DFT results

At the r2SCAN+rVV10 level, Sr2CaAg3Bi4 in P-4m2 shows an imaginary part of the interband dielectric function at 3 eV of 14 and an imaginary part of the interband dielectric function at 5 eV of 5.4.
At the r²SCAN level, La2RuGa2 in C2/m, no. 12 shows an imaginary part of the interband dielectric function at 3 eV of 13 and an imaginary part of the interband dielectric function at 5 eV of 7.1.
At the r²SCAN level, CrFe7 in I4/mmm, no. 139 shows an imaginary part of the interband dielectric function at 3 eV of 18 and an imaginary part of the interband dielectric function at 5 eV of 7.2.
According to r²SCAN, NbVCu2Si4 in P4mm, no. 99 has an imaginary part of the interband dielectric function at 3 eV of 21 and an imaginary part of the interband dielectric function at 5 eV of 15.